Computed values

| Crystal | Space group | System | Functional | Conduction band minimum below the vacuum level [eV] |
|---|---|---|---|---|
| Pb2HgS2I2 | C2/m | (0 1 0) facet, film thickness 6.6 Å | HSE06 | 3.47 |